Calculated properties

According to DFT (PBEsol), intermetallic CoNi2Fe in P4/mmm, tetragonal has a density of states within about 0.4 eV of the Fermi level of 0.803 states/eV per atom, a spin polarisation near the Fermi level of -53.90 %, a largest spin moment on one atom of 2.721 μB and an energy of mixing from Ni3Fe and Co3Fe in the Pm-3m structure of -8.354 meV/atom.

At the r2SCAN meta-GGA level, gallium at the silicon position in MoSiC2 in P6_3mc, hexagonal (1 in 8) shows a substitution energy of 1.03 eV.